First-principles data

Mn2Al5 (R-3m), neutral Mn-site vacancy (V_{Mn}), 28-atom cell by r²SCAN → electronic DOS in a window of about ±0.4 eV centered on the Fermi energy 0.380 states/eV per atom